bare Ir(111), ordered monolayer of the thiol C6H5F9S (R-SH → RS* + ½ H2, R = 1H,1H,2H,2H-perfluorohexyl), 3.14 molecules per nm², 2 per cell
functional: rev-vdW-DF2
number of gauche defects in the tails: 0 per cell
mean count of surface attachment bonds: 3 per molecule
average adsorbate–substrate bond length d(S–Ir): 2.55 Å